Task: estimate the DFT-r2SCAN result for the (010) surface of La2Co2Ge2N (C2/m) (9.8 Å film).
Answer: E_vac − EF 3.6 eV

Q: What does BEEF-vdW give for a Br-for-Ga substitution (3-fold site) in FeGa3 (P4_2/mnm, #136) (1-in-24 replacement) (remark: doubtful: the moment doesn't fit the electron count, so bands are partly filled on this k-mesh)?
A: The net spin magnetic moment per cell is 1.473 Bohr magnetons and the highest spin magnetic moment among all atomic sites is 0.734 Bohr magnetons.